First-principles data

According to LAK on r2SCAN geometries, Si3Ge (P-4m2) with In on 0.694% of the Si sites (2.5×10²⁰ cm⁻³) (ordered alloy, periodic array of neutral dopants, site beside 2 Si and 2 Ge, at the undoped r2SCAN lattice, site symmetry mm2, no spin-orbit coupling) (remark: not checked against measurements; another form is close in energy, and other methods may prefer it) has a doping shift ΔEv of the lowest-energy component of the split VB edge of -0.227 eV, a spectral weight of the lowest VBM-derived level of 8 %, a doping-induced shift of the second-lowest sublevel of the split valence band edge of -0.181 eV, a weight of the second-lowest split VBM level in the spectral function of 14 %, a shift on doping of the third-lowest level into which the valence band edge splits of 0.091 eV and a spectral weight of the third-lowest level into which the valence band edge splits of 41 %.
At the rev-vdW-DF2 level, the reaction CH3OH* → CH2OH* + H* on Ru(0001) precovered with 1.3 (EtCp) per nm² (1.59 nm² cell) shows a breaking C-H bond distance at the TS of 1.47 angstrom, an absolute value of the transition-state imaginary frequency, frozen slab of 954 cm-1, a net adsorbate charge at the transition state from Bader analysis of -0.18 e and a zero-point energy correction to the forward activation energy of -0.17 eV.